Computed values

[RPBE//r2SCAN+rVV10] Si(110) surface with its remaining dangling bonds terminated by H, reaction SiCl4(g) → SiCl3* + Cl* (dissociative adsorption) at two bonded surface atoms (bare Si and bare Si), surface cell area 1.25 nm² (remark: r2SCAN+rVV10 missed its lab check on barriers): activation energy from the adsorbed state = 0.62 eV, ETS relative to separated reactants = 0.83 eV, energy barrier of the reverse step = 1.92 eV, overall energy barrier (largest rise from any state to a later one) = 0.83 eV
[rev-vdW-DF2//r2SCAN+rVV10] hydrogen-passivated (2×1) reconstruction of the silicon (001) surface, outside the reaction site, reaction H* + Cl* → HCl(g) (recombinative desorption) at the two atoms of one dimer (Si-H and Ge-Cl), surface cell area 2.36 nm² (remark: r2SCAN+rVV10 missed its lab check on barriers; no saddle was found): forward activation energy = 2.23 eV
[rev-vdW-DF2//r2SCAN+rVV10] clean W(110) surface, reaction Ta(NtBu)(NMe2)3 → Ta(NtBu)(NMe2)2* + NMe2* (Ta(NtBu)(NMe2)3 = (tert-butylimido)tris(dimethylamido)tantalum), 1.13 nm² surface unit cell (remark: r2SCAN+rVV10 missed its lab check on barriers): activation barrier from the adsorbed state = 0.28 eV, ETS relative to the separated reactants = -3.72 eV
[RPBE//r2SCAN+rVV10] amorphous SiO2 with 2.1 OSiMe3 and 2.1 OH per nm², etch step (*O)3Si(OSi(CH3)3) + HF(g) → (*O)3SiF + Si(CH3)3(OH)(g) (HF replacing OSi(CH3)3), at the Si that starts bonded to O at 1.59, O at 1.61, O at 1.65 and O at 1.65 Å, whose 1.59 Å bond breaks, 1.45 nm² cell (remark: r2SCAN+rVV10 missed its lab check on barriers; one patch of a glass that a learned potential made; one site of one small amorphous model): activation energy from the adsorbed state = 1.19 eV, TS energy relative to isolated reactants = 1.04 eV, reverse barrier from the adsorbed products = 1.63 eV
[HSE06-D3(BJ)//r2SCAN+rVV10] β-Si3N4 (0001) surface with NH2 and NH densities of 6.0 and 6.0 nm⁻², respectively, reaction N-BCl2* + NH3 + NH3 → N-BCl(NH2)* + NH3·HCl (co-reactant's ligand exchange; following N-H* + BCl3 → N-BCl2* + HCl; the grafted B is bonded to one NH of the surface), surface cell area 1.50 nm² (remark: r2SCAN+rVV10 missed its lab check on barriers): activation energy from the adsorbed state = 0.48 eV, ETS relative to separated reactants = -0.88 eV, reverse barrier from the adsorbed products = 0.63 eV
[optB88-vdW//r2SCAN+rVV10] amorphous Al2O3 with 7.2 OH per nm², reaction O-H* + MoO2Br2 → O-MoOBr2(OH)*, 1.11 nm² cell (remark: r2SCAN+rVV10 missed its lab check on barriers; includes a surface proton's move; one patch of a glass that a learned potential made; the slab has a lower form): activation barrier from the adsorbed state = 0.89 eV
[rev-vdW-DF2//r2SCAN+rVV10] Ge(100)-(2×1), with one Cl on each dimer atom, etch step (*Ge)2(*GeCl)GeCl + NH3(g) → (*Ge)2(*GeCl)Ge(NH2) + HCl(g) (NH3 replacing Cl), 1.28 nm² cell (remark: r2SCAN+rVV10 missed its lab check on barriers; the saddle may be that of another motion): activation energy from the adsorbed state = 0.91 eV, TS energy relative to isolated reactants = 0.45 eV, reverse barrier from an intermediate = 0.09 eV, effective barrier (largest energy rise from an earlier to a later state along the pathway, including desorption) = 1.05 eV
[optB88-vdW//r2SCAN+rVV10] bare Ru(0001), reaction Ru(EtCp)(dmpd) → C14H19Ru* + H* (by C-H scission; Ru(EtCp)(dmpd) = (2,4-dimethylpentadienyl)(ethylcyclopentadienyl)ruthenium), 1.01 nm² cell (remark: r2SCAN+rVV10 missed its lab check on barriers; a lower path may exist; crowded by its periodic images; the adsorbed molecule has a nearly broken bond): activation barrier from the adsorbed state = 1.47 eV
[r2SCAN+rVV10] hydroxylated m-ZrO2(-111) with 4.5 bridging OH/nm², reaction O-H* + Hf(NEtMe)4 → O-Hf(NEtMe)3* + HNEtMe (Hf(NEtMe)4 = tetrakis(ethylmethylamido)hafnium), 1.33 nm² surface unit cell (remark: this method missed its lab check on barriers; includes a rearrangement of the surface): activation barrier from the adsorbed state = 0.30 eV